Computed values

rev-vdW-DF2 predicts that Ca2PbI6 [P-31m] has a lowest q = 0 optical phonon frequency ν_opt (minus sign if imaginary) of 23.91 cm⁻¹.

PET-MAD-S 1.6 (machine-learned potential) gives NbVO₅ [P4/nmm] a lowest q = 0 optical phonon frequency ν_opt (minus sign if imaginary) of -48.04 cm⁻¹.

PET-OMat-S (machine-learned potential) predicts that ordered Ti₀.₂₅Zr₀.₇₅Pt [Pmmm] has a lowest q = 0 optical phonon frequency ν_opt (minus sign if imaginary) of -41.12 cm⁻¹.

DFT (PBEsol) gives Sn2Zn3Te2O3 [P1] a lowest q = 0 optical phonon frequency ν_opt (minus sign if imaginary) of 46.47 cm⁻¹.

DFT (PBEsol) gives Na₂TlNbO₄ [I-42m] (remark: doubtful: two programs disagree under PBEsol) a lowest q = 0 optical phonon frequency ν_opt (minus sign if imaginary) of -37.73 cm⁻¹.

PET-OMat-S (machine-learned potential) gives Mn₄GeTe₅ [R-3m] (remark: not the ground state) a lowest q = 0 optical phonon frequency ν_opt (minus sign if imaginary) of 35.39 cm⁻¹.

PET-MAD-S 1.6 (machine-learned potential) predicts that V₃Mo₁₃ [Amm2] has a lowest q = 0 optical phonon frequency ν_opt (minus sign if imaginary) of 105.5 cm⁻¹.

DFT (PBEsol) gives TiWCo₅Pt [Pmm2] a lowest q = 0 optical phonon frequency ν_opt (minus sign if imaginary) of 120.2 cm⁻¹.

PET-MAD-S 1.6 (machine-learned potential) predicts that Mg5BeNiSe8 [Immm] has a lowest q = 0 optical phonon frequency ν_opt (minus sign if imaginary) of -194.0 cm⁻¹.

DFT (PBEsol) gives titanium orthosilicate [Pmmm] a lowest q = 0 optical phonon frequency ν_opt (minus sign if imaginary) of -129.2 cm⁻¹.

PET-MAD-S 1.6 (machine-learned potential) predicts that Sn₇S₆Se [R-3] has a lowest q = 0 optical phonon frequency ν_opt (minus sign if imaginary) of -52.54 cm⁻¹.

HSE06 hybrid DFT predicts that ZrPd₅Zn [P4/mmm] has a lowest q = 0 optical phonon frequency ν_opt (minus sign if imaginary) of 96.73 cm⁻¹.

PET-OMat-S (machine-learned potential) gives Pt₄GeTe₅ [R-3m] a lowest q = 0 optical phonon frequency ν_opt (minus sign if imaginary) of 41.43 cm⁻¹.

rVV10 gives C₂H₅Cl [P2₁/c] (at 2 GPa) a lowest q = 0 optical phonon frequency ν_opt (minus sign if imaginary) of 47.12 cm⁻¹.

rVV10 gives C₂H₈IN [C2/m] (at 3 GPa) a lowest q = 0 optical phonon frequency ν_opt (minus sign if imaginary) of 38.85 cm⁻¹.

DFT-LDA gives MgCd2HgS4 [I-42m] a lowest q = 0 optical phonon frequency ν_opt (minus sign if imaginary) of 41.74 cm⁻¹.